We ran RPBE ΔSCF on r2SCAN+rVV10 geometries on a surface Rh atom (bonded to 9 Rh, and to F of the adsorbate; 0.1 Å above the adsorbate-free surface's top heavy atom; one of 4 alike) beside intact adsorbed MoF6 on adsorbate-free Rh (111) facet (1.01 nm⁻² coverage) (remark: its lab check passed, but had no case like this) and found that its Rh 3d5/2 binding energy (referenced to the Fermi level, calibrated to one measured line) is 306.90 eV and its Rh 3d5/2 core-level shift with respect to the substrate line is -0.32 eV.